DFT results

Crystal; Space group; Theory; Work of adhesion at the interface with Ru(0001) calculated with the r2SCAN functional [J m-2]; Specific interfacial energy in contact with ruthenium (0001) using the r2SCAN functional [J m-2]; r2SCAN wetting ratio with Ru(0001)
TiIrGe; Pnma; r²SCAN; 3.01; 1.57; 0.535